| Crystal | Space group | System | Theory | Remark | Result |
|---|---|---|---|---|---|
| rhombohedral LiAuH₂ | R3̄m | -2% uniaxial strain along [11-20] | HSE | - | lowest optical-branch frequency at the BZ center (negative for an imaginary mode) 214.2 1/cm |
| MgZn2S3 | P3m1 | at 1 GPa | GGA-PBEsol | - | lowest optical-branch frequency at the BZ center (negative for an imaginary mode) 56.70 1/cm; κl,avg (300 K) 17.19 W m⁻¹ K⁻¹; κL (⊥ c, 300 K) 19.02 W m⁻¹ K⁻¹; κph ∥ c at 300 K 13.54 W m⁻¹ K⁻¹; Tr(κL)/3 at 300 K with zero isotopic mass variance 18.00 W m⁻¹ K⁻¹ |
| BaPdIn | P-6m2 | - | HSE | - | lowest optical-branch frequency at the BZ center (negative for an imaginary mode) 59.87 1/cm |
| cubic Mg₄Se₃O | P4̄3m | - | GGA-PBEsol | - | lowest optical-branch frequency at the BZ center (negative for an imaginary mode) 76.01 1/cm |
| In2AlBP4 | Amm2 | - | GGA-PBEsol | - | lowest optical-branch frequency at the BZ center (negative for an imaginary mode) 53.24 1/cm |
| WPt2 | Immm | - | r²SCAN | - | lowest optical-branch frequency at the BZ center (negative for an imaginary mode) 109.7 1/cm |
| monoclinic Rb₂NaInI₄ | P2/m | -0.75% biaxial strain in the (100) plane | r²SCAN | - | lowest optical-branch frequency at the BZ center (negative for an imaginary mode) 24.57 1/cm; mean electronic dielectric constant ε∞ 3.415; long-wavelength index of refraction (isotropic average) 1.848 |
| NaMoCl6 | R-3 | +3% uniaxial strain along [0001], other dimensions held | GGA-PBEsol | - | lowest optical-branch frequency at the BZ center (negative for an imaginary mode) 50.86 1/cm |
| GaNbO4 | C2/m | +3% biaxial strain in the (010) plane | GGA-PBEsol | - | lowest optical-branch frequency at the BZ center (negative for an imaginary mode) 118.0 1/cm |
| rhombohedral In₂Ga₂PAs₃ | R3m | +1% biaxial strain in the (10-10) plane | PET-OMAD-S (machine-learned potential) | - | lowest optical-branch frequency at the BZ center (negative for an imaginary mode) 36.11 1/cm |
| hexagonal Lu₂Ni₂Te | P6̄m2 | - | r²SCAN | - | lowest optical-branch frequency at the BZ center (negative for an imaginary mode) 65.92 1/cm |
| W3As4 | I4/mmm | - | SevenNet-0 (machine-learned potential) | doubtful: it relaxed to a cell whose proportions differ from the given one's by over 8% | lowest optical-branch frequency at the BZ center (negative for an imaginary mode) -102.7 1/cm |
| rhombohedral Cd₃SnTe₄ | R3̄m | on the lattice of Pb3SnTe4 | GGA-PBEsol | - | lowest optical-branch frequency at the BZ center (negative for an imaginary mode) -40.94 1/cm |
| hexagonal FrYS₂ | P6₃/mmc | - | GGA-PBEsol | - | lowest optical-branch frequency at the BZ center (negative for an imaginary mode) 37.03 1/cm; mean electronic dielectric constant ε∞ 5.455; long-wavelength index of refraction (isotropic average) 2.336; optical birefringence (extraordinary minus ordinary) -0.081 |
| orthorhombic ScAl₂B₂N₅ | Imm2 | on the lattice of GaAl2B2N5 | PET-OMat-S (machine-learned potential) | - | lowest optical-branch frequency at the BZ center (negative for an imaginary mode) 148.7 1/cm |
| monoclinic PbSn₅Se₆ | C2/m | +2.4% shear strain between [001] and [010] | GGA-PBEsol | - | lowest optical-branch frequency at the BZ center (negative for an imaginary mode) 18.20 1/cm |
| tetragonal Na₂AlH₅ | P4/mmm | - | GGA-PBEsol | - | lowest optical-branch frequency at the BZ center (negative for an imaginary mode) -268.9 1/cm; mean electronic dielectric constant ε∞ 3.177; long-wavelength index of refraction (isotropic average) 1.782 |
| hexagonal Ir₃Zn | P6̄m2 | on the lattice of Co3Zn | r²SCAN | - | lowest optical-branch frequency at the BZ center (negative for an imaginary mode) 97.49 1/cm |
| orthorhombic Al₃GaSb₂Bi₂ | Fmm2 | -2% uniaxial strain along [010] | r²SCAN | - | lowest optical-branch frequency at the BZ center (negative for an imaginary mode) 53.31 1/cm |
| rhombohedral ZnHfO₃ | R3c | - | GGA-PBEsol | - | lowest optical-branch frequency at the BZ center (negative for an imaginary mode) 78.74 1/cm; mean electronic dielectric constant ε∞ 4.831; long-wavelength index of refraction (isotropic average) 2.198; optical birefringence (extraordinary minus ordinary) -0.032 |
| NiPtPd8Bi2 | C2/m | at 4.5 GPa | PET-MAD-S 1.6 (machine-learned potential) | - | lowest optical-branch frequency at the BZ center (negative for an imaginary mode) 69.12 1/cm |
| rhombohedral NaDyS₂ | R3̄m | - | r²SCAN | - | lowest optical-branch frequency at the BZ center (negative for an imaginary mode) 121.6 1/cm |
| triclinic IBrCl₂ | P1̄ | at 8 GPa | r2SCAN+D3(BJ) | - | lowest optical-branch frequency at the BZ center (negative for an imaginary mode) 60.67 1/cm |
| NiPdZn2As2 | P-4m2 | +1.5% uniaxial strain along [100] | PET-OMat-S (machine-learned potential) | - | lowest optical-branch frequency at the BZ center (negative for an imaginary mode) 57.69 1/cm |
| tetragonal Cs₂ZnCl₄ (cesium tetrachlorozincate) | I4/mmm | - | PBEsol+D3(BJ) | - | lowest optical-branch frequency at the BZ center (negative for an imaginary mode) 51.23 1/cm |
| NaCsTe | F-43m | - | GGA-PBEsol | - | lowest optical-branch frequency at the BZ center (negative for an imaginary mode) 77.87 1/cm; mean electronic dielectric constant ε∞ 4.119; long-wavelength index of refraction (isotropic average) 2.030; optical birefringence (extraordinary minus ordinary) 0.000 |
| monoclinic Li₂CdI₄ | C2/m | - | LC-ωPBE | - | lowest optical-branch frequency at the BZ center (negative for an imaginary mode) 34.06 1/cm |
| monoclinic InGaSe₂Te | Cm | -0.75% biaxial strain in the (001) plane | PET-OMat-S+D3(BJ) (machine-learned potential) | - | lowest optical-branch frequency at the BZ center (negative for an imaginary mode) 12.89 1/cm |
| Be2HgZnTe4 | P3m1 | - | GGA-PBEsol | - | lowest optical-branch frequency at the BZ center (negative for an imaginary mode) 21.31 1/cm |
| monoclinic Pt₂AgAu | P2/m | -1% biaxial strain in the (001) plane | HSE | - | lowest optical-branch frequency at the BZ center (negative for an imaginary mode) 60.97 1/cm |
| AlNbO4 | Pnc2 | +1.6% uniaxial strain along [100] | HSE | - | lowest optical-branch frequency at the BZ center (negative for an imaginary mode) 148.3 1/cm |
| LiCaZrAu | F-43m | - | PET-OMAD-S+D3(BJ) (machine-learned potential) | - | lowest optical-branch frequency at the BZ center (negative for an imaginary mode) 98.10 1/cm |